Calculated properties

[SevenNet-l3i5 (machine-learned potential)] Ni1 Sn1 (space group P2_1/m, No. 11), cell parameters taken from CuSn: lowest zone-center optical phonon frequency (negative if imaginary) = 11.17 cm-1
[PET-OMAD-S (machine-learned potential)] B3 N1 P2 (space group Imm2, No. 44): lowest zone-center optical phonon frequency (negative if imaginary) = 281.2 cm-1, average lattice thermal conductivity at 300 K = 133.6 W/(m K), average lattice thermal conductivity of the isotopically pure crystal at 300 K = 140.0 W/(m K)
[BEEF-vdW] Br6 Na2 Th1 (space group P-31m, No. 162): lowest zone-center optical phonon frequency (negative if imaginary) = 50.63 cm-1
[HSE06] Z phase (TaCrN), +1% biaxial strain in (100), no Poisson relaxation: lowest zone-center optical phonon frequency (negative if imaginary) = 111.4 cm-1
[r²SCAN] B2 In2 N1 Sb3 (space group P3m1, No. 156): lowest zone-center optical phonon frequency (negative if imaginary) = 27.30 cm-1
[PET-MAD-S 1.6 (machine-learned potential)] Ir1 Sb1 Te1 (space group Pca2_1, No. 29): lowest zone-center optical phonon frequency (negative if imaginary) = 86.61 cm-1, average lattice thermal conductivity at 300 K = 17.07 W/(m K), average lattice thermal conductivity of the isotopically pure crystal at 300 K = 17.55 W/(m K)
[PBEsol] Al1 In1 P2 (space group P-4m2, No. 115), under biaxial strain of +3% in the (001) plane: lowest zone-center optical phonon frequency (negative if imaginary) = 100.8 cm-1, average lattice thermal conductivity at 300 K = 32.12 W/(m K), κ_lat ⊥ c at 300 K = 36.70 W/(m K), lattice contribution to the c-axis thermal conductivity at 300 K = 22.96 W/(m K), average lattice thermal conductivity of the isotopically pure crystal at 300 K = 32.20 W/(m K)
[SevenNet-0 (machine-learned potential)] Ge1 Pt2 Zn2 (space group P-3m1, No. 164): lowest zone-center optical phonon frequency (negative if imaginary) = 75.03 cm-1